DFT results

* N_O defect in amorphous InGaZnO4, original O-site coordination: 1 Ga + 3 Zn at 1.92, 1.94, 1.99 and 2.06 Å, respectively: HSE06 (remark: a learned potential made the glass; not checked against measurements, and a related check on crystals missed; one site in one model) reaction energy of filling the O vacancy (negative if favourable) (from ½N2, charge 0 when empty and -1 when filled, Fermi level at the conduction band minimum) -0.42 eV, reaction energy of filling the O vacancy (negative if favourable) (from ½N2, charge +2 when empty and -1 when filled, Fermi level at the conduction band minimum) -0.93 eV
* gas-phase dissociative ionization e⁻ + Pt(PMe3) → Pt⁺ + PMe3 + 2 e⁻: r²SCAN-D4//ωB97X-D3(BJ) (remark: not checked against measurements; includes a large, rough spin-orbit shift) thermochemical threshold energy at 0 K 12.70 eV
* diamond cubic Si, Zn-Cu pair (Zn_{Si}–Cu_{i}), charge +1, spin 1, about C3v symmetry, nucleus: Si with 4 Si at 2.36 to 2.37 Å, 3.79 Å from the atom with the most spin, mean of 6 alike: r²SCAN on HSE06 geometries (remark: the ground state is unsure; probably depends on the cell's size) net spin on the atom (in its Voronoi cell) 0.029 electrons
* non-crystalline Ta2O5 with 4.7 surface OH groups per square nanometer, reaction [C4H9O3P]H* + MoCl5 → [C4H9O3P]MoCl4* + HCl at a full inhibitor layer of butylphosphonic acid (bound by BuPO3H2 + OH* → PC4H10O3* + H2O; 4.7 per nm²), 1.27 nm² supercell, gas pressure 10 Pa: transition-state theory on rev-vdW-DF2//r²SCAN+rVV10 (remark: not checked against measurements; an unconfirmed saddle; one patch of a glass that a learned potential made; the slab has a lower form; with estimated vibrations) Arrhenius activation energy of the reaction from the adsorbed state (400 °C) 2.41 eV, log10 of the rate constant of the reaction from the adsorbed state in s⁻¹ (400 °C) -5.2, log10 of the reaction probability per collision (400 °C) -18.8
* aqueous conversion of [In(C6H4O2)2(H2O)2]⁻ (octahedral, singlet, ligand bound by 4 phenolic O) to [In(C6H4O2)(C6H5O2)(OH)(H2O)2]⁻ (octahedral, singlet, ligand bound by 3 phenolic O, protonated at phenolic O), balanced by liquid water; ligand, in any protonation state: catecholate: ωB97M-V/SMD//B3LYP-D4 with no outer waters (remark: not checked against measurements) standard Gibbs energy change at 25 °C 20.5 kJ/mol
* isolated B⁰–Sc⁰ atom pair, lowest-lying electronic state obtained: scalar-relativistic r²SCAN highest occupied orbital energy (0.8 Å apart) -4.98 eV, highest occupied orbital energy (0.9 Å apart) -4.99 eV, highest occupied orbital energy (1 Å apart) -5.01 eV, highest occupied orbital energy (1.1 Å apart) -4.98 eV, highest occupied orbital energy (1.2 Å apart) -4.76 eV, highest occupied orbital energy (1.3 Å apart) -4.30 eV
* free-standing slab model of the anatase (I41/amd) TiO2 (001) surface containing 6 cation layers, 2×2 surface unit cell, area 57 Å², H2O adsorbed on both sides, 3 on each: r²SCAN+rVV10 (remark: not checked against measurements) mean bond length of O bound to 2 cations (at the surface) 1.84 Å, mean Bader charge of O bound to 2 cations (at the surface) -1.12 e, mean bond length of O bound to 3 cations (at the surface) 1.97 Å, mean Bader charge of O bound to 3 cations (at the surface) -1.20 e, mean bond length of OH bound to 1 cation (at the surface) 1.88 Å, mean Bader charge of OH bound to 1 cation (at the surface) -0.58 e
* shorted MFM stack of RhAl(110)/o-Hf0.5Zr0.5O2(001) (Pca21)/RhAl(110), 8 cation planes thick, ordered alloy, CsCl-type RhAl strained to fit the film, abrupt single-domain model, polarization counted from cubic fluorite, polarized from bottom to top, with one O vacancy in the outermost layer at the bottom interface, one per 79 Å², neutral cell, planes counted from the interface that the polarization points away from: r²SCAN+rVV10 (remark: not checked against measurements) density of states at the Fermi level in cation plane 7 0.0037 per eV per cation, density of states at the Fermi level in cation plane 8 0.081 per eV per cation